Simulation summary

Q: What does DFT-r2SCAN give for tetragonal TiRh4Zn2In in #123?
A: The average interband ε₂ between 800 and 2500 nm is 27.

Q: What does DFT-r2SCAN give for monoclinic La3Ni4Ga7 in #12?
A: The worst-axis resistivity scaling figure of merit ρ_0 × λ is 33.7 ×10⁻¹⁶ Ω m².

Q: What does r2SCAN + spin-orbit coupling give for rhombohedral Rb3K2CuSb2 in #166?
A: The spin splitting ΔE_VB is 0.00 meV, the VB spin-splitting coefficient α is 0.00 eV Å, the spin splitting Δ_CB is 0.00 meV and the spin-splitting parameter α of the conduction band is 0.00 eV Å.

Q: What does r2SCAN+rVV10 give for hexagonal CsAs4O6Br in #191?
A: The Cs 5p PDOS per atom integrated over occupied states is 6.0, the Cs 5p-band center vs. VBM (occupied states) is -6.41 eV, the As 4s PDOS per atom integrated over occupied states is 1.4, the As 4s-band center vs. VBM (occupied states) is -7.40 eV, the As 4p PDOS per atom integrated over occupied states is 1.7 and the As 4p-band center vs. VBM (occupied states) is -4.40 eV.